Computed values

When quaternary Heusler CrFeCoGe (ε$_{biax}$ = +0.8% in the (001) plane) is calculated with HSE12s, the computed E$_{gap}$ is 0.0 eV.